Calculated properties

transition-state theory on r²SCAN+rVV10 run on a-SiO2 (4.1 OH/nm²), reaction O-[C3H9Si]* + ZrCl4 → O-ZrCl3* + [C3H9Si]Cl at a full inhibitor layer of (dimethylamino)trimethylsilane (bound by SiMe3(NMe2) + H* → SiC3H9* + C2H7N; 2.8 per nm²), in-plane cell area 1.45 nm², pressure of the gas 10 Pa (remark: not checked against measurements; one patch of a glass that a learned potential made; the slab has a lower form; with estimated vibrations) finished: log10 of the prefactor of the reaction from the adsorbed state in s⁻¹ at 250 °C = 11.1, log k (base 10, k in s⁻¹) for the surface reaction from the adsorbed state at 250 °C = -4.9
transition-state theory on r²SCAN+rVV10 run on clean copper (111) surface, reaction [C6H6N]* + TaCl5 → Cl* + [C6H6N]TaCl4 at a full inhibitor layer of aniline (bound by aniline → C6H6N* + ½ H2; 5.4 per nm²), in-plane cell area 1.48 nm², pressure of the gas 10 Pa (remark: not checked against measurements; a lower path may exist; an inhibitor lifts off the surface, over an unknown barrier; from a constrained structure, not a true saddle; the top may be a constrained point on the way into the layer; with estimated vibrations) finished: log10 of the prefactor of the reaction from the adsorbed state in s⁻¹ at 400 °C = 12.8, log k (base 10, k in s⁻¹) for the surface reaction from the adsorbed state at 400 °C = -35.1
transition-state theory on r²SCAN+rVV10 run on amorphous HfO2 with 6.7 OH per nm², reaction O-H* + Hf(NMe2)4 → O-Hf(NMe2)3* + HNMe2 (Hf(NMe2)4 = tetrakis(dimethylamido)hafnium) at a full inhibitor layer of methoxytrimethylsilane (bound by SiMe3(OMe) + H* → SiC3H9* + CH4O; 2.5 per nm²), less one molecule per cell,, 1.19 nm² cell, gas at 10 Pa (remark: not checked against measurements; from a constrained structure, not a true saddle; one patch of a glass that a learned potential made; with estimated vibrations) finished: log10 of the prefactor of the reaction from the adsorbed state in s⁻¹ at 250 °C = 9.9, log k (base 10, k in s⁻¹) for the surface reaction from the adsorbed state at 250 °C = 11.9, log10 of the reverse rate constant in s⁻¹ at 250 °C = 11.4, log10 of the reactive sticking coefficient at 250 °C = 0.0
transition-state theory on r²SCAN+rVV10 run on clean tungsten (110) surface, reaction [CH2O]* + HfCp2Me2 → Me* + [CH2O]Hf(C5H5)2Me* (HfCp2Me2 = bis(cyclopentadienyl)dimethylhafnium) at a full inhibitor layer of trimethoxy(propyl)silane (bound by Si(nPr)(OMe)3 → SiC5H13O2* + CH2O* + ½ H2; 2.0 per nm²), in-plane cell area 1.48 nm², pressure of the gas 10 Pa (remark: not checked against measurements; an unconfirmed saddle; with estimated vibrations) finished: log10 of the prefactor of the reaction from the adsorbed state in s⁻¹ at 250 °C = 10.0, log k (base 10, k in s⁻¹) for the surface reaction from the adsorbed state at 250 °C = -1.4